Simulation summary

Calculations on neutral C in an interstitial position in Ir$_7$Ga (Fm$\bar{3}$m, no. 225) (calculated in a cell of 32 atoms) with DFT-PBEsol yield a near-Fermi-level density of states (DOS, window half-width ≈ 0.4 eV) of 0.802 states/eV per atom.